First-principles data

## orthorhombic ScSbO4 [Pnc2, No. 30]
r²SCAN+rVV10 results
ΔHf: -2.6 eV per atom

## orthorhombic Ba3HgSnSe2S2F4 [C222_1, No. 20]
r2SCAN results
ΔHf: -2.5 eV per atom

## Sr2Nb2O7 [Cmc21]
r2SCAN results
ΔHf: -3.2 eV per atom

## Na5SiO3N [P21/m]
r2SCAN results
ΔHf: -1.6 eV per atom

## tetragonal rhodium niobium oxide RhNb2O6 [P4_2/mnm, No. 136]
r2SCAN results
ΔHf: -2.3 eV per atom

## trigonal rubidium zirconium chloride RbZr6Cl7 [P3, No. 143]
r²SCAN+rVV10 results
ΔHf: -1.6 eV per atom

## CsBe2Al7V2O18 [R-3m]
r2SCAN results
ΔHf: -3.0 eV per atom

## TlPSeS2 [Immm]
r²SCAN+rVV10 results
ΔHf: -0.4 eV per atom